1. TiSbTe4 (space group C2/m, No. 12): r2SCAN+rVV10 magnitude of e²qQ/h at the Sb site 68.3 MHz, position of the highest-frequency peak in the antimony NQR spectrum 18.7 MHz
2. Zr6ON2 (space group Pnnm, No. 58): r2SCAN magnitude of e²qQ/h at the N site 0.321 MHz, position of the highest-frequency peak in the nitrogen NQR spectrum 0.265 MHz
3. RbCaSnCl5 (space group C2/c, No. 15): r2SCAN+rVV10 magnitude of e²qQ/h at the Ca site 1.62 MHz, position of the highest-frequency peak in the calcium NQR spectrum 0.321 MHz, V_zz at the Sn nucleus 5.72 ×10²¹ V/m², asymmetry parameter η of the Sn EFG tensor 0.79
4. Ba2TaO4 (space group I4/mmm, No. 139): r2SCAN magnitude of e²qQ/h at the Ta site 634 MHz, position of the highest-frequency peak in the tantalum NQR spectrum 136 MHz
5. Ba2OF2 (space group P42/mcm, No. 132): r2SCAN magnitude of e²qQ/h at the O site 0.278 MHz, position of the highest-frequency peak in the oxygen NQR spectrum 0.083 MHz, V_zz at the F nucleus 1.37 ×10²¹ V/m², asymmetry parameter η of the F EFG tensor 0.28
6. TiV5Pd2 (space group P-4m2, No. 115): r2SCAN magnitude of e²qQ/h at the Pd site 15.1 MHz, position of the highest-frequency peak in the palladium NQR spectrum 4.54 MHz
7. BaCa2RhO5 (space group Immm, No. 71): r2SCAN magnitude of e²qQ/h at the Ca site 1.22 MHz, position of the highest-frequency peak in the calcium NQR spectrum 0.246 MHz, V_zz at the Rh nucleus 10.5 ×10²¹ V/m², asymmetry parameter η of the Rh EFG tensor 0.30
8. KNaThF6 (space group P-3, No. 147): r2SCAN magnitude of e²qQ/h at the Na site 4.00 MHz, position of the highest-frequency peak in the sodium NQR spectrum 2.00 MHz, V_zz at the Th nucleus -15.6 ×10²¹ V/m², asymmetry parameter η of the Th EFG tensor 0.00, magnitude of e²qQ/h at the Th site 1170 MHz, position of the highest-frequency peak in the thorium NQR spectrum 351 MHz
9. Pd8GeBi2 (space group Immm, No. 71): r2SCAN magnitude of e²qQ/h at the Bi site 229 MHz, position of the highest-frequency peak in the bismuth NQR spectrum 37.8 MHz
10. CsHg2AlSe4 (space group I222, No. 23): r2SCAN+rVV10 magnitude of e²qQ/h at the Al site 0.849 MHz, position of the highest-frequency peak in the aluminum NQR spectrum 0.233 MHz, V_zz at the Se nucleus 31.1 ×10²¹ V/m², asymmetry parameter η of the Se EFG tensor 0.84
11. CaIrAsO6 (space group P-31c): r2SCAN magnitude of e²qQ/h at the As site 21.3 MHz, position of the highest-frequency peak in the arsenic NQR spectrum 10.6 MHz, V_zz at the O nucleus -9.02 ×10²¹ V/m², asymmetry parameter η of the O EFG tensor 0.86, magnitude of e²qQ/h at the O site 5.58 MHz, position of the highest-frequency peak in the oxygen NQR spectrum 1.51 MHz
12. LiNiScF6 (space group P42nm, No. 102): r2SCAN+U magnitude of e²qQ/h at the Ni site 3.03 MHz, position of the highest-frequency peak in the nickel NQR spectrum 1.54 MHz, V_zz at the Sc nucleus 2.04 ×10²¹ V/m², asymmetry parameter η of the Sc EFG tensor 0.74, magnitude of e²qQ/h at the Sc site 10.9 MHz, position of the highest-frequency peak in the scandium NQR spectrum 2.19 MHz
13. KScSnF6 (space group P3, No. 143): r2SCAN magnitude of e²qQ/h at the Sc site 21.5 MHz, position of the highest-frequency peak in the scandium NQR spectrum 4.60 MHz, V_zz at the Sn nucleus -12.9 ×10²¹ V/m², asymmetry parameter η of the Sn EFG tensor 0.00
14. Ag2BiSbS4 (space group Imma): r2SCAN magnitude of e²qQ/h at the Sb site 16.5 MHz, position of the highest-frequency peak in the antimony NQR spectrum 4.87 MHz
15. ZrTiSbP (space group P-6m2): r2SCAN magnitude of e²qQ/h at the Ti site 7.28 MHz, position of the highest-frequency peak in the titanium NQR spectrum 1.56 MHz, V_zz at the P nucleus 0.74 ×10²¹ V/m², asymmetry parameter η of the P EFG tensor 0.00
16. BaNb2F11 (space group Ibam, No. 72): r2SCAN magnitude of e²qQ/h at the Nb site 76.9 MHz, position of the highest-frequency peak in the niobium NQR spectrum 12.0 MHz